DFT results

Q: What does r2SCAN give for PdNiGaAg [Cm]?
A: The computed bandgap energy is 0.00 eV.

Q: What does HSE06@PBE give for ordered Ge0.5Si0.5O2 [P321] ((0001) plane strained biaxially by -0.8%)?
A: The computed bandgap energy is 5.90 eV.